Simulation summary

According to DFT-PBEsol, F3 In1 K1 in #146 has an enthalpy of formation of -2.46 eV per atom.

According to r²SCAN+SOC, Y4PtGa3 in Imm2 (remark: doubtful: it includes the strain energy of another functional's geometry) has an enthalpy of formation of -0.91 eV per atom.

At the SevenNet-0 (machine-learned potential) level, C1 Cd1 Co2 Rh1 in #123 shows an enthalpy of formation of 0.00 eV per atom.

At the hybrid DFT (HSE06) level, As1 Be1 P1 Sn1 in #24 (remark: doubtful: it includes the strain energy of another functional's geometry) shows an enthalpy of formation of -0.27 eV per atom.

According to MACE-MPA-0 (machine-learned potential), Cd2 S2 Se1 Sn1 in #107 has an enthalpy of formation of -0.46 eV per atom.

At the DFT-PBEsol level, Se2 Te4 Ti2 Zr1 in #156 (remark: doubtful: it includes the strain energy of another functional's geometry) shows an enthalpy of formation of -0.82 eV per atom.

At the hybrid DFT (HSE06) level, Br6 Sb1 Sn1 Tl1 in #149 shows an enthalpy of formation of -0.82 eV per atom.

At the PBEsol+D3(BJ) level, BeAg2GeSe4 in Aem2 (remark: doubtful: it includes the strain energy of another functional's geometry) shows an enthalpy of formation of -0.16 eV per atom.

According to DFT-PBEsol, Fe3 Si2 in #166 has an enthalpy of formation of -0.39 eV per atom.

At the DFT (LDA) level, In1 Rh2 Ti2 in #127 (remark: doubtful: it includes the strain energy of another functional's geometry) shows an enthalpy of formation of -0.62 eV per atom.

According to rVV10, Ge2 Nb3 Ru3 Si1 in #157 (remark: doubtful: it includes the strain energy of another functional's geometry) has an enthalpy of formation of -0.37 eV per atom.

At the DFT (r2SCAN) level, Mo1 O4 Pb2 in #139 shows an enthalpy of formation of -1.51 eV per atom.

At the PET-OMat-S (machine-learned potential) level, Pt3 V2 in #63 shows an enthalpy of formation of -0.52 eV per atom.

According to r²SCAN+D3(BJ), Au2 N4 Se1 Te1 in #2 (P-1 ordering, 100% unlike pairs) has an enthalpy of formation of -0.01 eV per atom.

According to SevenNet-l3i5 (machine-learned potential), Hf3 O8 Ti1 in #115 has an enthalpy of formation of -3.32 eV per atom.

At the PET-OMat-S+D3(BJ) (machine-learned potential) level, Ag1 Al1 Mg1 Se3 in #8 shows an enthalpy of formation of -0.76 eV per atom.